DFT results

PBE predicts that Gd2EuO3 (Imm2) (+4.5% uniaxial strain along [100], other dimensions held) has an average DOS within approximately ±0.4 eV of the Fermi level of 0.723 states/eV per atom, a highest spin moment of any atom of 6.594 μB, a strain energy Es of 16.37 meV per atom and a stress along the uniaxial loading direction (positive for tension) of 5.628 GPa.
PBEsol predicts that Hf2Ru2AsP (P-6, hexagonal) has an average DOS within approximately ±0.4 eV of the Fermi level of 0.486 states/eV per atom.